Simulation summary

## Si(100)-(2×1), with one NH2 and one H on each dimer, and every NH2 on the same side of the row, recoil ejection of NH2 from the surface, kick along the outward normal to the group NH2 as a whole, which has 1 N-Si bond to the surface and whose N lies 0.61 Å below the highest atom, 1.18 nm² cell at 0 K
r2SCAN molecular dynamics results
remark: this method missed its lab check on differences between elements' cohesive energies; the threshold for a recoil of one of its atoms alone could be quite different
threshold energy for recoil ejection: 4.67 eV
recoil threshold in units of the frozen-atom removal energy: 1.21